| compound | symmetry | case | observed | method | remark | magnetic moment per atom [μB per atom] |
|---|---|---|---|---|---|---|
| In₄Fe | #229 | 120° spin-spiral state | - | PBEsol | doubtful | 0.00 |
| Ni₅Co₄Fe₃ | #25 | - | - | PBEsol | - | 1.44 |
| CrPt3 | P63/mmc | spins up-down-up-down | CrPt3 (Cu3Au type, Pm-3m): saturation moment per atom = 0.545 μB (0 K, ordered state) | OFR2 | - | 0.00 |
| InMn₇N₂ | #123 | - | - | r2SCAN | - | 2.01 |